{"compound": "a free-standing (001) film of 6 cation layers cut from polar orthorhombic (Pca21) Hf0.5Zr0.5O2", "system": "polar axis c, Hf and Zr in alternate planes, 1×2 cell, with 2 × (OH⁻ added on the positive face and H⁺ added on the negative face), doped with 1 Zn for Hf and 1 O vacancy per 53 Å² cell, dopants in the outermost cation layer at the polarization's negative face", "method": "PBEsol on r2SCAN+rVV10 geometries", "remark": "not checked against measurements; includes a lasting rearrangement of the host", "E_sol relative to wurtzite ZnO (taken up) and monoclinic HfO₂ (given off) [eV per Zn]": -0.170}